{"compound": "BiGa2N3", "space_group": "Cm", "method": "PET-MAD-S 1.6 (machine-learned potential)", "shear modulus (Hill average) [GPa]": 57.17, "Young's modulus (Hill average) [GPa]": 148.5, "Poisson's ratio (Hill average)": 0.299, "longitudinal speed of sound in a polycrystal [km/s]": 5.029, "transverse speed of sound in a polycrystal [km/s]": 2.695, "elastic Debye temperature [K]": 374.2}
{"compound": "ZrSiN2O", "space_group": "Cm", "method": "MACE-MPA-0 (machine-learned potential)", "shear modulus (Hill average) [GPa]": 50.86, "Young's modulus (Hill average) [GPa]": 127.7, "Poisson's ratio (Hill average)": 0.255, "longitudinal speed of sound in a polycrystal [km/s]": 6.494, "transverse speed of sound in a polycrystal [km/s]": 3.724, "elastic Debye temperature [K]": 501.7}